When Cl substituting for Se (next to 3 Cd and 1 Hg) in Cd4Hg3S5Se2 (space group Cm) (1 in 6) is calculated with DFT-HSE06, the ΔE_sub is 0.1 eV. When P substituting for S (site 4 of 4) in TaW3S8 (space group Imm2) (1 in 16) is calculated with HISS, the density of states N(E) averaged over approximately EF ± 0.4 eV is 0.170 states/eV per atom. We ran DFT-HSE06 on Zr2Pt2GaAl (space group P-6m2, no. 187) and found that its density of states N(E) averaged over approximately EF ± 0.4 eV is 0.556 states/eV per atom. We ran HISS on a neutral As vacancy (site 5 of 7) in In4Al4PAs7 (space group R3m, no. 160) (supercell of 48 atoms) and found that its computed widest gap in the density of states around EF is 0.515 eV and its computed HOMO-LUMO gap is 0.000 eV. We ran DFT-r2SCAN on a neutral Cu-on-In antisite (site 1 of 3) in Pd6CuIn5 (space group C2/m) (24-atom cell, from the pure elements) (remark: doubtful) and found that its ΔEf is 0.9 eV. We ran DFT-PBEsol on a Br dopant on a Se site (site 3 of 3) in Sc6BSe5 (space group C2/m, no. 12) (1 out of 15) and found that its density of states N(E) averaged over approximately EF ± 0.4 eV is 0.440 states/eV per atom. We ran optB88-vdW on Mg2CdZnTe4 (11-20) (space group R3m, no. 160) (film thickness 11.2 Å) and found that its E_vac − E_CBM is 3.6 eV. When the (001) surface of Hf4TiN5 (space group I4/m) (4.5 Å film) is calculated with DFT-r2SCAN, the workfunction is 2.8 eV. When the (0001) surface of hexagonal Gd2O3 (space group P-3m1) (17.5 Å film) is calculated with DFT-r2SCAN, the largest local spin magnetic moment μ_spin is 6.752 μ_B. We ran HISS on Ca5Si2Bi (space group Fmmm) and found that its density of states N(E) averaged over approximately EF ± 0.4 eV is 0.234 states/eV per atom. We ran DFT-PBEsol on a Ga dopant on an Al site in CNAS (Ca3Al3Si2NbO14) (1 out of 6) and found that its ΔE_sub is 2.9 eV. When a neutral Sb vacancy in Sc3Sb2S (space group P-3m1, no. 164) (supercell of 24 atoms) is calculated with AM05, the density of states N(E) averaged over approximately EF ± 0.4 eV is 0.479 states/eV per atom. When a neutral O vacancy in CdGa2O4 (space group P-42m) (28-atom cell, from the pure elements) is calculated with MACE-MPA-0 (machine-learned potential), the ΔEf is 4.1 eV. We ran DFT-r2SCAN on neutral C in an interstitial position in Y2Co3Ge (space group R-3m, no. 166) (supercell of 24 atoms) and found that its spin polarization around the Fermi energy is -23.07 %, its net spin magnetic moment per cell is 10.13 μ_B and its largest local spin magnetic moment μ_spin is 1.531 μ_B. We ran DFT-PBEsol on Y3Au2Ga (space group P4/mmm, no. 123) and found that its elastic constant C33 is 122.5 GPa, its elastic constant C44 is 41.83 GPa, its ν (Hill average) is 0.319, its isotropic aggregate VP is 3.846 km/s, its polycrystalline transverse sound velocity is 1.984 km/s and its Debye temperature ΘD from the average sound velocity is 235.1 K. When Y3Cu2 (110) (space group Cmmm, no. 65) (film thickness 8.5 Å) is calculated with DFT-HSE06 (remark: doubtful: it includes the strain energy of another functional's geometry), the γ_surf is 1.2 J m⁻². When a neutral V vacancy in a sheet of TiV2Se6 (27-atom cell, from the pure elements) is calculated with DFT-PBEsol, the ΔEf is 3.9 eV. We ran DFT-PBEsol on a neutral Ta vacancy in Ta2WRu9 (space group P4/mmm, no. 123) (supercell of 48 atoms) and found that its density of states N(E) averaged over approximately EF ± 0.4 eV is 1.093 states/eV per atom. When PoSe3 (001) (space group Im-3m, no. 229) (film thickness 8.8 Å) is calculated with HSE12s, the computed E_gap is 0.0 eV. We ran DFT-PBEsol on a neutral Y vacancy in YPd4P2 (space group P42/mnm) (28-atom cell) and found that its density of states N(E) averaged over approximately EF ± 0.4 eV is 0.557 states/eV per atom. We ran WC on Ag2TlAsS4 (010) (space group I222, no. 23) (film thickness 13.6 Å) (remark: doubtful: the cells may differ in a second way, such as a distortion that only some of them made, so their differences needn't come from the stated change) and found that its E_vac − E_CBM is 4.1 eV. When a neutral Cd vacancy (site 3 of 4) in Cd4ZnSeTe4 (space group Cm, no. 8) (pure-element reservoirs, 30-atom supercell) is calculated with DFT (LDA) (remark: doubtful: it includes the strain energy of another functional's geometry), the ΔEf is 2.7 eV. We ran sX-LDA on a 2D slab of Hf2SnS4Se2 (space group Cm, no. 8) (2-layer) and found that its computed E_gap is 1.0 eV. When B2PSb (11-20) (space group R3m, no. 160) (film thickness 6.9 Å) is calculated with rev-vdW-DF2, the computed E_gap is 0.4 eV. We ran DFT-PBEsol on MgNi2In (space group P6_3/mmc, no. 194) and found that its E_f is -0.2 eV per atom. We ran r²SCAN+rVV10 on CoNi2 (space group Immm) and found that its density of states N(E) averaged over approximately EF ± 0.4 eV is 0.897 states/eV per atom, its spin polarization around the Fermi energy is -69.54 % and its largest local spin magnetic moment μ_spin is 2.023 μ_B. When a W dopant on a Mn site in Heusler MnCo2Si (1 out of 8) is calculated with DFT-PBEsol, the density of states N(E) averaged over approximately EF ± 0.4 eV is 0.533 states/eV per atom, the spin polarization around the Fermi energy is 9.96 %, the net spin magnetic moment per cell is 38.97 μ_B and the largest local spin magnetic moment μ_spin is 3.030 μ_B. When Al2PAs (space group P-6m2) is calculated with DFT-r2SCAN, the density of states N(E) averaged over approximately EF ± 0.2 eV is 0.188 states/eV per atom and the Fermi velocity averaged over the Fermi surface is 5.506 10⁵ m/s. We ran DFT-r2SCAN on a (100) slab of ScAuAg (~9 Å thick, outermost Ag replaced by Zn) and found that its computed E_gap is 0.0 eV. When RhPt4Al5 (101) (space group P4/m, no. 83) (film thickness 11.3 Å) is calculated with r²SCAN+SOC, the workfunction is 4.6 eV. We ran DFT-r2SCAN on Zr4O (space group Pm-3m, no. 221) and found that its a-axis lattice constant is 4.553 Å. When a neutral Li interstitial in MgCd2SeTe2 (space group C2) (24-atom cell, from the pure elements) is calculated with PET-OMAD-S (machine-learned potential), the ΔEf is -0.8 eV.